First-principles data

ZnCN$_2$ (No. 122)
functional: r²SCAN
calculated density: 3.35 g/cm3
energy above the lowest-energy combination of other phases: -131 meV/atom
atomisation energy per atom: 4.81 eV atom⁻¹

Ag$_3$CuDyLi$_3$ (No. 99)
functional: r²SCAN
calculated density: 6.96 g/cm3
energy above the lowest-energy combination of other phases: 64 meV/atom
density of states at the Fermi level: 0.36 per eV per atom